Relaxed structures from a DFT study of these cases:
- a 2-atom Re cluster on Co(0001)
- a single Re adatom on Co(0001)
- a 3-atom Re cluster on Co(0001)
- a 4-atom Re cluster on Co(0001)
- a 5-atom Re cluster on Co(0001)
- a 6-atom Re cluster on Co(0001)

They can include metastable forms and reference structures, such as a clean host or a free molecule. Learned potentials proposed many of the starting structures, and made any amorphous part.

A slab (Co64Re, net moment 109.5 μB), relaxed in RPBE with the first 32 atoms held:
65
Lattice="10.0624 0 0 5.0312 8.7143 0 0 0 25.014" pbc="T T F"
Co 0 0 2.042
Co 2.516 0 2.042
Co 5.031 0 2.042
Co 7.547 0 2.042
Co 1.258 2.179 2.042
Co 3.773 2.179 2.042
Co 6.289 2.179 2.042
Co 8.804 2.179 2.042
Co 2.516 4.357 2.042
Co 5.031 4.357 2.042
Co 7.547 4.357 2.042
Co 10.062 4.357 2.042
Co 3.773 6.536 2.042
Co 6.289 6.536 2.042
Co 8.804 6.536 2.042
Co 11.32 6.536 2.042
Co 2.516 1.452 4.087
Co 5.031 1.452 4.087
Co 7.547 1.452 4.087
Co 10.062 1.452 4.087
Co 3.773 3.631 4.087
Co 6.289 3.631 4.087
Co 8.804 3.631 4.087
Co 11.32 3.631 4.087
Co 5.031 5.81 4.087
Co 7.547 5.81 4.087
Co 10.062 5.81 4.087
Co 12.578 5.81 4.087
Co 6.289 7.988 4.087
Co 8.804 7.988 4.087
Co 11.32 7.988 4.087
Co 13.836 7.988 4.087
Co 0.001 0.002 6.184
Co 2.521 0.003 6.168
Co 7.544 0.003 6.168
Co 3.772 2.181 6.163
Co 6.293 2.181 6.163
Co 8.815 2.175 6.167
Co 11.313 2.175 6.166
Co 5.032 4.354 6.167
Co 7.549 4.368 6.167
Co 10.064 4.358 6.18
Co 12.578 4.367 6.166
Co 3.773 6.536 6.184
Co 6.291 6.536 6.184
Co 8.798 6.532 6.166
Co 11.329 6.531 6.166
Co 10.063 8.713 6.163
Co 2.523 1.449 8.129
Co 7.541 1.449 8.129
Co 5.032 1.453 8.117
Co 3.781 3.628 8.128
Co 6.283 3.628 8.129
Co 5.032 5.806 8.135
Co 6.293 7.991 8.136
Co 8.805 7.997 8.129
Co 11.321 7.997 8.128
Co 13.833 7.991 8.135
Co 10.063 1.464 8.172
Co 8.717 3.581 8.19
Co 11.41 3.58 8.19
Co 7.557 5.805 8.172
Co 12.569 5.804 8.173
Co 10.063 5.913 8.19
Re 10.065 4.359 9.794

A slab (Co64Re, net moment 116.2 μB), relaxed in r2SCAN+rVV10 with the first 32 atoms held:
65
Lattice="9.8556 0 0 4.9278 8.5352 0 0 0 24.5" pbc="T T F"
Co 0 0 2
Co 2.464 0 2
Co 4.928 0 2
Co 7.392 0 2
Co 1.232 2.134 2
Co 3.695 2.134 2
Co 6.16 2.134 2
Co 8.623 2.134 2
Co 2.464 4.268 2
Co 4.928 4.268 2
Co 7.392 4.268 2
Co 9.855 4.268 2
Co 3.695 6.402 2
Co 6.16 6.402 2
Co 8.623 6.402 2
Co 11.087 6.402 2
Co 2.464 1.422 4.003
Co 4.928 1.422 4.003
Co 7.392 1.422 4.003
Co 9.855 1.422 4.003
Co 3.695 3.556 4.003
Co 6.16 3.556 4.003
Co 8.623 3.556 4.003
Co 11.087 3.556 4.003
Co 4.928 5.691 4.003
Co 7.392 5.691 4.003
Co 9.855 5.691 4.003
Co 12.32 5.691 4.003
Co 6.16 7.824 4.003
Co 8.623 7.824 4.003
Co 11.087 7.824 4.003
Co 13.552 7.824 4.003
Co 2.464 0 6.064
Co 7.392 0 6.064
Co 3.691 2.137 6.066
Co 6.165 2.137 6.066
Co 8.636 2.125 6.057
Co 11.076 2.125 6.057
Co 4.928 4.268 6.064
Co 7.39 4.283 6.057
Co 9.856 4.268 6.087
Co 12.321 4.283 6.057
Co 3.698 6.403 6.088
Co 6.159 6.403 6.088
Co 8.611 6.396 6.057
Co 11.101 6.396 6.057
Co 4.928 8.534 6.088
Co 9.856 8.53 6.066
Co 2.47 1.417 7.989
Co 4.928 1.423 7.979
Co 7.387 1.417 7.988
Co 9.856 1.452 8.041
Co 8.561 3.52 8.015
Co 11.151 3.52 8.015
Co 3.704 3.555 7.989
Co 6.152 3.555 7.988
Co 4.928 5.69 7.998
Co 7.417 5.676 8.04
Co 12.295 5.676 8.04
Co 9.856 5.763 8.016
Co 6.161 7.825 7.998
Co 8.621 7.832 7.989
Co 11.09 7.832 7.989
Co 13.551 7.825 7.998
Re 9.856 4.267 9.705

A slab (Co64Re2, net moment 109.1 μB), relaxed in RPBE with the first 32 atoms held:
66
Lattice="10.0624 0 0 5.0312 8.7143 0 0 0 25.014" pbc="T T F"
Co 0 0 2.042
Co 2.516 0 2.042
Co 5.031 0 2.042
Co 7.547 0 2.042
Co 1.258 2.179 2.042
Co 3.773 2.179 2.042
Co 6.289 2.179 2.042
Co 8.804 2.179 2.042
Co 2.516 4.357 2.042
Co 5.031 4.357 2.042
Co 7.547 4.357 2.042
Co 10.062 4.357 2.042
Co 3.773 6.536 2.042
Co 6.289 6.536 2.042
Co 8.804 6.536 2.042
Co 11.32 6.536 2.042
Co 2.516 1.452 4.087
Co 5.031 1.452 4.087
Co 7.547 1.452 4.087
Co 10.062 1.452 4.087
Co 3.773 3.631 4.087
Co 6.289 3.631 4.087
Co 8.804 3.631 4.087
Co 11.32 3.631 4.087
Co 5.031 5.81 4.087
Co 7.547 5.81 4.087
Co 10.062 5.81 4.087
Co 12.578 5.81 4.087
Co 6.289 7.988 4.087
Co 8.804 7.988 4.087
Co 11.32 7.988 4.087
Co 13.836 7.988 4.087
Co 0.027 0.016 6.14
Co 11.327 6.54 6.136
Co 2.524 0.003 6.174
Co 5.038 0.01 6.173
Co 7.544 0 6.173
Co 1.265 2.185 6.173
Co 3.782 2.184 6.186
Co 6.29 2.176 6.169
Co 8.812 2.174 6.164
Co 2.527 4.359 6.173
Co 5.029 4.36 6.169
Co 7.546 4.357 6.166
Co 10.065 4.357 6.163
Co 3.772 6.534 6.173
Co 6.288 6.545 6.164
Co 8.806 6.538 6.164
Co 2.522 1.456 8.134
Co 10.064 1.468 8.139
Co 6.287 3.63 8.13
Co 8.794 3.627 8.127
Co 11.318 3.63 8.131
Co 7.538 5.802 8.127
Co 10.024 5.787 8.125
Co 6.303 7.982 8.139
Co 8.802 7.987 8.131
Co 13.924 8.039 8.121
Co 5.045 1.452 8.163
Co 7.554 1.495 8.185
Co 3.779 3.643 8.163
Co 5.072 5.795 8.185
Co 12.479 5.79 8.209
Co 11.253 7.912 8.209
Re 13.66 6.561 10.006
Re 12.513 8.549 10.006

A slab (Co64Re2, net moment 116.3 μB), relaxed in r2SCAN+rVV10 with the first 32 atoms held:
66
Lattice="9.8556 0 0 4.9278 8.5352 0 0 0 24.5" pbc="T T F"
Co 0 0 2
Co 2.464 0 2
Co 4.928 0 2
Co 7.392 0 2
Co 1.232 2.134 2
Co 3.695 2.134 2
Co 6.16 2.134 2
Co 8.623 2.134 2
Co 2.464 4.268 2
Co 4.928 4.268 2
Co 7.392 4.268 2
Co 9.855 4.268 2
Co 3.695 6.402 2
Co 6.16 6.402 2
Co 8.623 6.402 2
Co 11.087 6.402 2
Co 2.464 1.422 4.003
Co 4.928 1.422 4.003
Co 7.392 1.422 4.003
Co 9.855 1.422 4.003
Co 3.695 3.556 4.003
Co 6.16 3.556 4.003
Co 8.623 3.556 4.003
Co 11.087 3.556 4.003
Co 4.928 5.691 4.003
Co 7.392 5.691 4.003
Co 9.855 5.691 4.003
Co 12.32 5.691 4.003
Co 6.16 7.824 4.003
Co 8.623 7.824 4.003
Co 11.087 7.824 4.003
Co 13.552 7.824 4.003
Co 0.025 0.014 6.032
Co 11.087 6.401 6.029
Co 2.472 0.005 6.077
Co 4.93 0.013 6.072
Co 7.378 0.004 6.072
Co 1.24 2.138 6.076
Co 3.702 2.137 6.088
Co 6.156 2.132 6.065
Co 8.632 2.128 6.063
Co 2.476 4.263 6.072
Co 4.925 4.265 6.065
Co 7.389 4.266 6.067
Co 9.863 4.267 6.066
Co 3.692 6.388 6.073
Co 6.159 6.411 6.063
Co 8.627 6.408 6.067
Co 2.471 1.427 7.999
Co 4.951 1.419 8.026
Co 9.851 1.437 8.005
Co 7.409 1.462 8.037
Co 3.705 3.579 8.027
Co 6.155 3.554 7.991
Co 8.618 3.562 7.991
Co 11.089 3.558 7.996
Co 4.971 5.685 8.037
Co 7.394 5.683 7.991
Co 9.828 5.674 7.982
Co 12.252 5.697 8.046
Co 6.17 7.813 8.006
Co 8.626 7.825 7.996
Co 11.06 7.762 8.045
Co 13.627 7.867 7.95
Re 13.454 6.456 9.892
Re 12.317 8.423 9.892

A slab (Co64Re3, net moment 108.3 μB), relaxed in RPBE with the first 32 atoms held:
67
Lattice="10.0624 0 0 5.0312 8.7143 0 0 0 25.014" pbc="T T F"
Co 0 0 2.042
Co 2.516 0 2.042
Co 5.031 0 2.042
Co 7.547 0 2.042
Co 1.258 2.179 2.042
Co 3.773 2.179 2.042
Co 6.289 2.179 2.042
Co 8.804 2.179 2.042
Co 2.516 4.357 2.042
Co 5.031 4.357 2.042
Co 7.547 4.357 2.042
Co 10.062 4.357 2.042
Co 3.773 6.536 2.042
Co 6.289 6.536 2.042
Co 8.804 6.536 2.042
Co 11.32 6.536 2.042
Co 2.516 1.452 4.087
Co 5.031 1.452 4.087
Co 7.547 1.452 4.087
Co 10.062 1.452 4.087
Co 3.773 3.631 4.087
Co 6.289 3.631 4.087
Co 8.804 3.631 4.087
Co 11.32 3.631 4.087
Co 5.031 5.81 4.087
Co 7.547 5.81 4.087
Co 10.062 5.81 4.087
Co 12.578 5.81 4.087
Co 6.289 7.988 4.087
Co 8.804 7.988 4.087
Co 11.32 7.988 4.087
Co 13.836 7.988 4.087
Co 0.013 0.008 6.16
Co 2.516 0 6.187
Co 5.02 0.008 6.159
Co 7.547 0.001 6.156
Co 1.258 2.179 6.187
Co 3.775 2.179 6.187
Co 6.284 2.175 6.165
Co 8.812 2.174 6.165
Co 2.517 4.343 6.159
Co 5.025 4.354 6.165
Co 7.548 4.358 6.169
Co 10.071 4.355 6.164
Co 3.774 6.536 6.157
Co 6.289 6.545 6.165
Co 8.807 6.544 6.164
Co 11.322 6.537 6.157
Co 2.516 1.453 8.136
Co 5.043 1.462 8.15
Co 3.788 3.636 8.15
Co 6.293 3.633 8.131
Co 8.805 3.634 8.131
Co 11.308 3.635 8.149
Co 7.549 5.808 8.132
Co 8.802 7.975 8.149
Co 7.548 1.502 8.164
Co 10.053 1.461 8.15
Co 12.578 5.737 8.183
Co 5.075 5.786 8.164
Co 10.022 5.786 8.162
Co 6.292 7.975 8.15
Co 11.257 8.025 8.183
Co 13.898 8.024 8.183
Re 11.361 6.56 10.1
Re 13.792 6.56 10.099
Re 12.576 8.665 10.099

A slab (Co64Re3, net moment 112.8 μB), relaxed in r2SCAN+rVV10 with the first 32 atoms held:
67
Lattice="9.8556 0 0 4.9278 8.5352 0 0 0 24.5" pbc="T T F"
Co 0 0 2
Co 2.464 0 2
Co 4.928 0 2
Co 7.392 0 2
Co 1.232 2.134 2
Co 3.695 2.134 2
Co 6.16 2.134 2
Co 8.623 2.134 2
Co 2.464 4.268 2
Co 4.928 4.268 2
Co 7.392 4.268 2
Co 9.855 4.268 2
Co 3.695 6.402 2
Co 6.16 6.402 2
Co 8.623 6.402 2
Co 11.087 6.402 2
Co 2.464 1.422 4.003
Co 4.928 1.422 4.003
Co 7.392 1.422 4.003
Co 9.855 1.422 4.003
Co 3.695 3.556 4.003
Co 6.16 3.556 4.003
Co 8.623 3.556 4.003
Co 11.087 3.556 4.003
Co 4.928 5.691 4.003
Co 7.392 5.691 4.003
Co 9.855 5.691 4.003
Co 12.32 5.691 4.003
Co 6.16 7.824 4.003
Co 8.623 7.824 4.003
Co 11.087 7.824 4.003
Co 13.552 7.824 4.003
Co 0.016 0.009 6.048
Co 4.912 0.01 6.048
Co 2.464 4.25 6.048
Co 2.464 0.002 6.083
Co 1.234 2.133 6.083
Co 3.695 2.133 6.083
Co 6.153 2.13 6.058
Co 8.631 2.13 6.058
Co 4.921 4.264 6.058
Co 7.392 4.268 6.067
Co 9.863 4.264 6.058
Co 6.16 6.41 6.058
Co 8.625 6.41 6.058
Co 11.09 6.403 6.059
Co 13.55 6.403 6.059
Co 12.32 8.533 6.059
Co 2.464 1.423 7.998
Co 4.942 1.429 8.008
Co 9.842 1.429 8.008
Co 7.392 1.47 8.007
Co 3.709 3.566 8.008
Co 6.163 3.559 7.994
Co 8.621 3.559 7.993
Co 11.075 3.566 8.008
Co 12.32 5.623 8.035
Co 4.968 5.667 8.008
Co 7.392 5.686 7.994
Co 9.816 5.667 8.008
Co 6.158 7.809 8.008
Co 8.626 7.809 8.008
Co 11.03 7.858 8.034
Co 13.61 7.858 8.034
Re 11.118 6.42 9.948
Re 13.522 6.42 9.949
Re 12.32 8.502 9.948

A slab (Co64Re4, net moment 108.8 μB), relaxed in RPBE with the first 32 atoms held:
68
Lattice="10.0624 0 0 5.0312 8.7143 0 0 0 25.014" pbc="T T F"
Co 0 0 2.042
Co 2.516 0 2.042
Co 5.031 0 2.042
Co 7.547 0 2.042
Co 1.258 2.179 2.042
Co 3.773 2.179 2.042
Co 6.289 2.179 2.042
Co 8.804 2.179 2.042
Co 2.516 4.357 2.042
Co 5.031 4.357 2.042
Co 7.547 4.357 2.042
Co 10.062 4.357 2.042
Co 3.773 6.536 2.042
Co 6.289 6.536 2.042
Co 8.804 6.536 2.042
Co 11.32 6.536 2.042
Co 2.516 1.452 4.087
Co 5.031 1.452 4.087
Co 7.547 1.452 4.087
Co 10.062 1.452 4.087
Co 3.773 3.631 4.087
Co 6.289 3.631 4.087
Co 8.804 3.631 4.087
Co 11.32 3.631 4.087
Co 5.031 5.81 4.087
Co 7.547 5.81 4.087
Co 10.062 5.81 4.087
Co 12.578 5.81 4.087
Co 6.289 7.988 4.087
Co 8.804 7.988 4.087
Co 11.32 7.988 4.087
Co 13.836 7.988 4.087
Co 5.016 0.016 6.128
Co 8.783 6.542 6.128
Co 11.333 6.529 6.098
Co 2.497 0.011 6.159
Co 7.573 0.015 6.153
Co 10.059 0.004 6.187
Co 3.767 2.176 6.174
Co 6.298 2.171 6.172
Co 8.802 2.181 6.201
Co 11.316 2.18 6.185
Co 10.062 4.328 6.151
Co 5.033 4.357 6.173
Co 7.557 4.356 6.172
Co 12.571 4.353 6.17
Co 6.289 6.544 6.176
Co 13.837 6.545 6.171
Co 3.784 3.623 8.146
Co 6.297 3.624 8.137
Co 5.047 5.805 8.148
Co 10.074 5.788 8.053
Co 8.78 8.002 8.122
Co 11.346 7.987 8.052
Co 7.546 1.447 8.186
Co 2.524 1.458 8.153
Co 5.029 1.479 8.197
Co 10.071 1.453 8.154
Co 8.807 3.636 8.185
Co 11.339 3.628 8.215
Co 7.523 5.798 8.205
Co 12.607 5.793 8.165
Co 6.288 7.981 8.153
Co 13.85 7.973 8.221
Re 9.01 6.489 10.143
Re 10.212 8.572 10.139
Re 11.075 5.291 10.187
Re 12.268 7.359 10.189

A slab (Co64Re4, net moment 107.6 μB), relaxed in RPBE with the first 32 atoms held:
68
Lattice="10.0624 0 0 5.0312 8.7143 0 0 0 25.014" pbc="T T F"
Co 0 0 2.042
Co 2.516 0 2.042
Co 5.031 0 2.042
Co 7.547 0 2.042
Co 1.258 2.179 2.042
Co 3.773 2.179 2.042
Co 6.289 2.179 2.042
Co 8.804 2.179 2.042
Co 2.516 4.357 2.042
Co 5.031 4.357 2.042
Co 7.547 4.357 2.042
Co 10.062 4.357 2.042
Co 3.773 6.536 2.042
Co 6.289 6.536 2.042
Co 8.804 6.536 2.042
Co 11.32 6.536 2.042
Co 2.516 1.452 4.087
Co 5.031 1.452 4.087
Co 7.547 1.452 4.087
Co 10.062 1.452 4.087
Co 3.773 3.631 4.087
Co 6.289 3.631 4.087
Co 8.804 3.631 4.087
Co 11.32 3.631 4.087
Co 5.031 5.81 4.087
Co 7.547 5.81 4.087
Co 10.062 5.81 4.087
Co 12.578 5.81 4.087
Co 6.289 7.988 4.087
Co 8.804 7.988 4.087
Co 11.32 7.988 4.087
Co 13.836 7.988 4.087
Co 8.806 2.173 6.117
Co 6.285 6.54 6.117
Co 11.328 6.54 6.114
Co 0.022 0.013 6.164
Co 2.52 0.015 6.173
Co 5.028 0.017 6.174
Co 7.528 0.014 6.16
Co 1.273 2.175 6.173
Co 3.776 2.18 6.218
Co 6.275 2.176 6.174
Co 2.529 4.346 6.174
Co 5.022 4.347 6.174
Co 7.544 4.356 6.159
Co 10.069 4.356 6.159
Co 3.776 6.512 6.16
Co 8.806 6.542 6.159
Co 6.286 3.63 8.136
Co 11.323 3.628 8.135
Co 8.804 3.652 8.115
Co 7.565 5.799 8.115
Co 10.044 5.799 8.115
Co 8.803 7.992 8.135
Co 13.832 7.987 8.09
Co 2.497 1.442 8.197
Co 5.053 1.441 8.201
Co 7.579 1.537 8.18
Co 10.034 1.533 8.179
Co 3.775 3.656 8.201
Co 5.12 5.796 8.18
Co 12.489 5.793 8.176
Co 6.344 7.923 8.179
Co 11.261 7.919 8.175
Re 0.063 0.036 10.037
Re 7.467 0.04 10.03
Re 3.77 6.45 10.031
Re 13.825 7.986 11.891

A slab (Co64Re4, net moment 116 μB), relaxed in r2SCAN+rVV10 with the first 32 atoms held:
68
Lattice="9.8556 0 0 4.9278 8.5352 0 0 0 24.5" pbc="T T F"
Co 0 0 2
Co 2.464 0 2
Co 4.928 0 2
Co 7.392 0 2
Co 1.232 2.134 2
Co 3.695 2.134 2
Co 6.16 2.134 2
Co 8.623 2.134 2
Co 2.464 4.268 2
Co 4.928 4.268 2
Co 7.392 4.268 2
Co 9.855 4.268 2
Co 3.695 6.402 2
Co 6.16 6.402 2
Co 8.623 6.402 2
Co 11.087 6.402 2
Co 2.464 1.422 4.003
Co 4.928 1.422 4.003
Co 7.392 1.422 4.003
Co 9.855 1.422 4.003
Co 3.695 3.556 4.003
Co 6.16 3.556 4.003
Co 8.623 3.556 4.003
Co 11.087 3.556 4.003
Co 4.928 5.691 4.003
Co 7.392 5.691 4.003
Co 9.855 5.691 4.003
Co 12.32 5.691 4.003
Co 6.16 7.824 4.003
Co 8.623 7.824 4.003
Co 11.087 7.824 4.003
Co 13.552 7.824 4.003
Co 4.916 0.019 6.028
Co 8.604 6.4 6.04
Co 11.105 6.389 6.001
Co 0.003 0.004 6.08
Co 2.449 0.009 6.055
Co 7.42 0.014 6.054
Co 3.691 2.135 6.068
Co 6.17 2.123 6.074
Co 8.617 2.134 6.109
Co 11.083 2.133 6.084
Co 9.854 4.235 6.054
Co 4.934 4.263 6.072
Co 7.402 4.266 6.078
Co 12.311 4.261 6.08
Co 3.7 6.407 6.075
Co 6.162 6.404 6.074
Co 9.867 5.669 7.905
Co 11.092 7.818 7.888
Co 2.472 1.424 8.009
Co 9.864 1.415 8.019
Co 4.915 1.451 8.047
Co 6.168 3.546 7.997
Co 3.7 3.554 8.011
Co 4.936 5.687 8.011
Co 6.169 7.815 8.01
Co 8.615 7.835 7.994
Co 7.382 1.415 8.073
Co 11.101 3.548 8.096
Co 8.621 3.558 8.058
Co 7.371 5.69 8.066
Co 12.346 5.677 8.053
Co 13.573 7.818 8.077
Re 8.864 6.377 10.02
Re 12.081 7.235 10.039
Re 10.055 8.433 10.009
Re 10.892 5.187 10.057

A slab (Co64Re4, net moment 114.7 μB), relaxed in r2SCAN+rVV10 with the first 32 atoms held:
68
Lattice="9.8556 0 0 4.9278 8.5352 0 0 0 24.5" pbc="T T F"
Co 0 0 2
Co 2.464 0 2
Co 4.928 0 2
Co 7.392 0 2
Co 1.232 2.134 2
Co 3.695 2.134 2
Co 6.16 2.134 2
Co 8.623 2.134 2
Co 2.464 4.268 2
Co 4.928 4.268 2
Co 7.392 4.268 2
Co 9.855 4.268 2
Co 3.695 6.402 2
Co 6.16 6.402 2
Co 8.623 6.402 2
Co 11.087 6.402 2
Co 2.464 1.422 4.003
Co 4.928 1.422 4.003
Co 7.392 1.422 4.003
Co 9.855 1.422 4.003
Co 3.695 3.556 4.003
Co 6.16 3.556 4.003
Co 8.623 3.556 4.003
Co 11.087 3.556 4.003
Co 4.928 5.691 4.003
Co 7.392 5.691 4.003
Co 9.855 5.691 4.003
Co 12.32 5.691 4.003
Co 6.16 7.824 4.003
Co 8.623 7.824 4.003
Co 11.087 7.824 4.003
Co 13.552 7.824 4.003
Co 8.625 2.137 6.01
Co 6.162 6.401 6.01
Co 11.086 6.4 6.01
Co 0.023 0.013 6.058
Co 2.472 0.019 6.074
Co 4.92 0.019 6.074
Co 7.37 0.013 6.057
Co 1.252 2.132 6.074
Co 3.696 2.134 6.122
Co 6.14 2.132 6.074
Co 2.477 4.252 6.074
Co 4.916 4.252 6.074
Co 7.383 4.263 6.069
Co 9.865 4.263 6.069
Co 3.696 6.376 6.058
Co 8.624 6.412 6.069
Co 13.551 7.825 7.908
Co 7.437 1.492 8.015
Co 9.812 1.491 8.017
Co 6.152 3.553 8.008
Co 8.624 3.585 7.987
Co 11.097 3.552 8.008
Co 5.01 5.696 8.016
Co 7.416 5.676 7.987
Co 9.832 5.677 7.987
Co 12.239 5.695 8.016
Co 6.197 7.752 8.016
Co 8.624 7.834 8.008
Co 11.051 7.751 8.015
Co 2.445 1.412 8.066
Co 4.948 1.412 8.067
Co 3.696 3.579 8.067
Re 0.089 0.05 9.91
Re 7.3 0.053 9.908
Re 3.698 6.299 9.91
Re 13.546 7.827 11.715

A slab (Co64Re5, net moment 107.4 μB), relaxed in RPBE with the first 32 atoms held:
69
Lattice="10.0624 0 0 5.0312 8.7143 0 0 0 25.014" pbc="T T F"
Co 0 0 2.042
Co 2.516 0 2.042
Co 5.031 0 2.042
Co 7.547 0 2.042
Co 1.258 2.179 2.042
Co 3.773 2.179 2.042
Co 6.289 2.179 2.042
Co 8.804 2.179 2.042
Co 2.516 4.357 2.042
Co 5.031 4.357 2.042
Co 7.547 4.357 2.042
Co 10.062 4.357 2.042
Co 3.773 6.536 2.042
Co 6.289 6.536 2.042
Co 8.804 6.536 2.042
Co 11.32 6.536 2.042
Co 2.516 1.452 4.087
Co 5.031 1.452 4.087
Co 7.547 1.452 4.087
Co 10.062 1.452 4.087
Co 3.773 3.631 4.087
Co 6.289 3.631 4.087
Co 8.804 3.631 4.087
Co 11.32 3.631 4.087
Co 5.031 5.81 4.087
Co 7.547 5.81 4.087
Co 10.062 5.81 4.087
Co 12.578 5.81 4.087
Co 6.289 7.988 4.087
Co 8.804 7.988 4.087
Co 11.32 7.988 4.087
Co 13.836 7.988 4.087
Co 2.514 0.008 6.141
Co 5.033 0.008 6.14
Co 3.774 2.171 6.139
Co 6.288 6.533 6.148
Co 8.805 6.531 6.144
Co 11.321 6.533 6.148
Co 7.563 0.008 6.164
Co 10.047 0.008 6.165
Co 6.3 2.174 6.178
Co 8.805 2.18 6.199
Co 11.31 2.175 6.178
Co 7.547 4.347 6.157
Co 10.062 4.347 6.156
Co 5.037 4.351 6.157
Co 12.572 4.351 6.157
Co 13.836 6.557 6.159
Co 3.773 3.628 8.121
Co 6.275 3.631 8.145
Co 8.805 3.639 8.145
Co 11.334 3.632 8.144
Co 6.244 8.007 8.135
Co 11.365 8.007 8.135
Co 2.519 1.502 8.174
Co 5.027 1.502 8.173
Co 7.534 1.45 8.166
Co 10.075 1.451 8.166
Co 4.986 5.786 8.158
Co 7.517 5.76 8.191
Co 10.092 5.76 8.191
Co 12.623 5.787 8.158
Co 8.804 8 8.157
Co 13.836 7.969 8.175
Re 8.805 6.525 10.143
Re 6.29 6.643 10.142
Re 11.319 6.645 10.142
Re 2.463 0.018 10.156
Re 5.082 0.02 10.155

A slab (Co64Re5, net moment 107.4 μB), relaxed in RPBE with the first 32 atoms held:
69
Lattice="10.0624 0 0 5.0312 8.7143 0 0 0 25.014" pbc="T T F"
Co 0 0 2.042
Co 2.516 0 2.042
Co 5.031 0 2.042
Co 7.547 0 2.042
Co 1.258 2.179 2.042
Co 3.773 2.179 2.042
Co 6.289 2.179 2.042
Co 8.804 2.179 2.042
Co 2.516 4.357 2.042
Co 5.031 4.357 2.042
Co 7.547 4.357 2.042
Co 10.062 4.357 2.042
Co 3.773 6.536 2.042
Co 6.289 6.536 2.042
Co 8.804 6.536 2.042
Co 11.32 6.536 2.042
Co 2.516 1.452 4.087
Co 5.031 1.452 4.087
Co 7.547 1.452 4.087
Co 10.062 1.452 4.087
Co 3.773 3.631 4.087
Co 6.289 3.631 4.087
Co 8.804 3.631 4.087
Co 11.32 3.631 4.087
Co 5.031 5.81 4.087
Co 7.547 5.81 4.087
Co 10.062 5.81 4.087
Co 12.578 5.81 4.087
Co 6.289 7.988 4.087
Co 8.804 7.988 4.087
Co 11.32 7.988 4.087
Co 13.836 7.988 4.087
Co 5.02 4.351 6.093
Co 7.566 4.361 6.127
Co 6.302 6.55 6.128
Co 8.83 6.551 6.149
Co 5.037 0 6.181
Co 7.549 0.001 6.217
Co 3.781 2.17 6.159
Co 6.293 2.155 6.17
Co 8.791 2.17 6.171
Co 11.313 2.175 6.177
Co 10.062 4.365 6.171
Co 12.574 4.368 6.159
Co 11.323 6.541 6.181
Co 13.818 6.551 6.17
Co 7.553 8.71 6.171
Co 15.079 8.707 6.171
Co 2.507 1.441 8.15
Co 10.046 1.443 8.138
Co 6.243 3.631 8.077
Co 5.008 5.77 8.078
Co 7.591 5.835 8.091
Co 5.007 1.432 8.211
Co 7.536 1.464 8.217
Co 3.711 3.595 8.159
Co 8.833 3.611 8.184
Co 11.305 3.63 8.15
Co 10.056 5.799 8.158
Co 12.549 5.799 8.211
Co 6.286 8.023 8.185
Co 8.792 7.988 8.158
Co 11.309 7.982 8.158
Co 13.84 7.973 8.217
Re 7.404 4.286 10.114
Re 6.156 6.445 10.115
Re 5.236 3.042 10.178
Re 3.996 5.19 10.179
Re 5.74 4.765 11.906

A slab (Co64Re5, net moment 114.4 μB), relaxed in r2SCAN+rVV10 with the first 32 atoms held:
69
Lattice="9.8556 0 0 4.9278 8.5352 0 0 0 24.5" pbc="T T F"
Co 0 0 2
Co 2.464 0 2
Co 4.928 0 2
Co 7.392 0 2
Co 1.232 2.134 2
Co 3.695 2.134 2
Co 6.16 2.134 2
Co 8.623 2.134 2
Co 2.464 4.268 2
Co 4.928 4.268 2
Co 7.392 4.268 2
Co 9.855 4.268 2
Co 3.695 6.402 2
Co 6.16 6.402 2
Co 8.623 6.402 2
Co 11.087 6.402 2
Co 2.464 1.422 4.003
Co 4.928 1.422 4.003
Co 7.392 1.422 4.003
Co 9.855 1.422 4.003
Co 3.695 3.556 4.003
Co 6.16 3.556 4.003
Co 8.623 3.556 4.003
Co 11.087 3.556 4.003
Co 4.928 5.691 4.003
Co 7.392 5.691 4.003
Co 9.855 5.691 4.003
Co 12.32 5.691 4.003
Co 6.16 7.824 4.003
Co 8.623 7.824 4.003
Co 11.087 7.824 4.003
Co 13.552 7.824 4.003
Co 2.463 0.012 6.033
Co 4.928 0.012 6.033
Co 3.696 2.129 6.033
Co 6.158 6.395 6.041
Co 8.624 6.398 6.033
Co 11.089 6.395 6.041
Co 7.408 0.008 6.062
Co 9.839 0.008 6.062
Co 6.176 2.128 6.075
Co 8.624 2.134 6.102
Co 11.072 2.128 6.075
Co 2.459 4.255 6.059
Co 4.933 4.255 6.059
Co 7.392 4.258 6.059
Co 9.855 4.258 6.059
Co 13.551 6.422 6.055
Co 7.377 1.418 8.035
Co 9.87 1.418 8.035
Co 2.464 1.457 8.009
Co 4.927 1.457 8.008
Co 3.696 3.545 7.997
Co 6.146 3.56 8.016
Co 8.624 3.567 8.013
Co 11.102 3.56 8.015
Co 4.883 5.658 8.014
Co 7.367 5.659 8.039
Co 9.881 5.659 8.039
Co 12.365 5.658 8.015
Co 6.128 7.822 7.98
Co 8.624 7.809 8.016
Co 11.119 7.822 7.98
Co 13.552 7.798 8.051
Re 2.376 0.018 10.016
Re 5.016 0.019 10.016
Re 8.624 6.403 9.997
Re 6.113 6.509 10.012
Re 11.133 6.51 10.012
